Computed values

According to r2SCAN shifted to the HSE06 gap, GaGeNSr₂ in P2₁/m has a calculated blueshift of the absorption onset from the bandgap of 0.87 eV, a direct absorption edge (α = 10 μm⁻¹) of 1.46 eV, a direct absorption coefficient at 589 nm of 30 per μm and an ideal solar conversion efficiency of a 0.5 micron thick PV cell without phonon-assisted absorption of 7.1 %.
At the r2SCAN+rVV10 shifted to the HSE06 gap level, Rb5AuO2Se in P4/mmm shows a calculated blueshift of the absorption onset from the bandgap of 0.55 eV, a direct absorption edge (α = 10 μm⁻¹) of 3.74 eV, a direct absorption coefficient at 589 nm of 0.00 per μm and an ideal solar conversion efficiency of a 0.5 micron thick PV cell without phonon-assisted absorption of 3.6 %.
According to r2SCAN+rVV10 shifted to the HSE06 gap, cesium gallium phosphide (Cs₃GaP₂) in P2₁/c has a calculated blueshift of the absorption onset from the bandgap of 0.14 eV, a direct absorption edge (α = 10 μm⁻¹) of 2.54 eV, a direct absorption coefficient at 589 nm of 1.7 per μm and an ideal solar conversion efficiency of a 0.5 micron thick PV cell without phonon-assisted absorption of 21.9 %.
According to r2SCAN+U shifted to the HSE06 gap, manganese chromium oxide (Mn₄CrO₈) in C2/m has a calculated blueshift of the absorption onset from the bandgap of 0.16 eV, a direct absorption edge (α = 10 μm⁻¹) of 2.51 eV, a direct absorption coefficient at 589 nm of 0.00 per μm and an ideal solar conversion efficiency of a 0.5 micron thick PV cell without phonon-assisted absorption of 12.3 %.
At the r2SCAN shifted to the HSE06 gap level, O₅Sc₂Se₂Ti₂ in I4/mmm shows a calculated blueshift of the absorption onset from the bandgap of 0.95 eV, a direct absorption edge (α = 10 μm⁻¹) of 2.91 eV, a direct absorption coefficient at 589 nm of 0.28 per μm and an ideal solar conversion efficiency of a 0.5 micron thick PV cell without phonon-assisted absorption of 11.4 %.
According to r2SCAN+U shifted to the HSE06 gap, MnO₆PtSb in C2/c has a calculated blueshift of the absorption onset from the bandgap of 0.13 eV, a direct absorption edge (α = 10 μm⁻¹) of 1.91 eV, a direct absorption coefficient at 589 nm of 13 per μm and an ideal solar conversion efficiency of a 0.5 micron thick PV cell without phonon-assisted absorption of 27.2 %.
At the r2SCAN shifted to the HSE06 gap with spin–orbit coupling level, barium calcium bismuth sulfide (Ba₂Ca₂Bi₂S) in I4/mmm shows a calculated blueshift of the absorption onset from the bandgap of 0.01 eV, a direct absorption edge (α = 10 μm⁻¹) of 1.63 eV, a direct absorption coefficient at 589 nm of 27 per μm and an ideal solar conversion efficiency of a 0.5 micron thick PV cell without phonon-assisted absorption of 13.0 %.
At the r2SCAN+rVV10 shifted to the HSE06 gap level, As₂Eu₃S₈ in R3̄c shows a calculated blueshift of the absorption onset from the bandgap of 0.01 eV, a direct absorption edge (α = 10 μm⁻¹) of 1.66 eV, a direct absorption coefficient at 589 nm of 25 per μm and an ideal solar conversion efficiency of a 0.5 micron thick PV cell without phonon-assisted absorption of 27.3 %.
At the r2SCAN shifted to the HSE06 gap with spin–orbit coupling level, intermetallic RaSr₂Bi₂ in P3̄m1 shows a calculated blueshift of the absorption onset from the bandgap of 0.19 eV, a direct absorption edge (α = 10 μm⁻¹) of 1.66 eV, a direct absorption coefficient at 589 nm of 22 per μm and an ideal solar conversion efficiency of a 0.5 micron thick PV cell without phonon-assisted absorption of 26.9 %.
According to r2SCAN shifted to the HSE06 gap, Ti2Pt2SnSi in Pm has a calculated blueshift of the absorption onset from the bandgap of 0.47 eV, a direct absorption edge (α = 10 μm⁻¹) of 2.26 eV, a direct absorption coefficient at 589 nm of 4.2 per μm and an ideal solar conversion efficiency of a 0.5 micron thick PV cell without phonon-assisted absorption of 18.9 %.
According to r2SCAN+rVV10 shifted to the HSE06 gap, Sr3Sb2Te2S4 in R-3m has a calculated blueshift of the absorption onset from the bandgap of 0.33 eV, a direct absorption edge (α = 10 μm⁻¹) of 2.01 eV, a direct absorption coefficient at 589 nm of 14 per μm and an ideal solar conversion efficiency of a 0.5 micron thick PV cell without phonon-assisted absorption of 26.0 %.
According to r2SCAN+rVV10 shifted to the HSE06 gap, CsZnScSe3 in Cmcm has a calculated blueshift of the absorption onset from the bandgap of 0.08 eV, a direct absorption edge (α = 10 μm⁻¹) of 3.21 eV, a direct absorption coefficient at 589 nm of 0.00 per μm and an ideal solar conversion efficiency of a 0.5 micron thick PV cell without phonon-assisted absorption of 8.8 %.
According to r2SCAN+U shifted to the HSE06 gap, Nb₃O₂₄P₆W in R3 has a calculated blueshift of the absorption onset from the bandgap of 0.06 eV, a direct absorption edge (α = 10 μm⁻¹) of 3.61 eV, a direct absorption coefficient at 589 nm of 0.00 per μm and an ideal solar conversion efficiency of a 0.5 micron thick PV cell without phonon-assisted absorption of 11.5 %.
According to r2SCAN+rVV10 shifted to the HSE06 gap, Ac2GeBr2 in R-3m has a calculated blueshift of the absorption onset from the bandgap of 0.03 eV, a direct absorption edge (α = 10 μm⁻¹) of 1.01 eV, a direct absorption coefficient at 589 nm of 16 per μm and an ideal solar conversion efficiency of a 0.5 micron thick PV cell without phonon-assisted absorption of 29.9 %.
According to r2SCAN+rVV10 shifted to the HSE06 gap, calcium dysprosium antimonide (Ca₃DySb₃) in Cc (remark: 4f levels left out) has a calculated blueshift of the absorption onset from the bandgap of 0.32 eV, a direct absorption edge (α = 10 μm⁻¹) of 1.64 eV, a direct absorption coefficient at 589 nm of 34 per μm and an ideal solar conversion efficiency of a 0.5 micron thick PV cell without phonon-assisted absorption of 22.1 %.
According to r2SCAN shifted to the HSE06 gap, calcium cerium nitride (Ca₄CeN₄) in C2/m has a calculated blueshift of the absorption onset from the bandgap of 0.39 eV, a direct absorption edge (α = 10 μm⁻¹) of 1.87 eV, a direct absorption coefficient at 589 nm of 16 per μm and an ideal solar conversion efficiency of a 0.5 micron thick PV cell without phonon-assisted absorption of 24.0 %.